When TmPd2Sn (space group Fm-3m) is calculated with WC, the density of states within about 0.2 eV of the Fermi level is 4.416 states/eV per atom, the mean Fermi velocity is 0.822 10⁵ m/s, the spin polarisation near the Fermi level is -89.73 % and the largest spin moment on one atom is 1.415 μB.